First-principles data

Ti2P (P-62m), neutral titanium vacancy (11-fold site), 27-atom cell, P-rich / PET-MAD-S 1.6 (machine-learned potential) / formation energy 0.88 eV
PtTiSi (Pnma), neutral platinum-on-titanium antisite, 24-atom cell, from the pure elements / MACE-MPA-0+D3(BJ) (machine-learned potential) / formation energy 1.83 eV
ZnHg4Se5 (Cm), neutral selenium vacancy (site 2 of 5), 30-atom cell, from the pure elements / PET-MAD-S 1.6 (machine-learned potential) / formation energy 1.59 eV
monoclinic WO3 (P21/c), neutral oxygen vacancy (site 6 of 6), 32-atom cell, W-rich / PBE (remark: doubtful) / formation energy 1.37 eV
AlB2-type NbB2, neutral niobium vacancy, 24-atom cell, Nb-rich / r2SCAN / formation energy 1.86 eV
Cu4SbAs (P4mm), neutral copper vacancy (next to 2 As, 8 Cu and 2 Sb), 24-atom cell, from the pure elements / PBEsol (remark: doubtful) / formation energy 0.24 eV
Al3PAs2 (Cm), neutral P interstitial, 36-atom cell, from the pure elements / PBE+D3 (remark: doubtful: it includes the strain energy of another functional's geometry) / formation energy 2.80 eV
InGaPSb (R3m), neutral In interstitial, 28-atom cell, from the pure elements / PBEsol / formation energy 0.93 eV
NiCo2Si6 (P-3m1), neutral cobalt-on-nickel antisite, 36-atom cell, from the pure elements / PBEsol / formation energy -0.29 eV
MoTaSe4 (P-6m2), neutral copper interstitial, 24-atom cell, from the pure elements / PBE+D3(BJ) / formation energy 0.43 eV
ScLi5N2Te (P4/mmm), neutral lithium vacancy (10-fold site), 36-atom cell, from the pure elements / PET-OMat-S (machine-learned potential) / formation energy 2.36 eV
ZrHfSi2O8 (I-4), neutral silicon vacancy (site 2 of 2), 60-atom cell, from the pure elements / PBE / formation energy 13.62 eV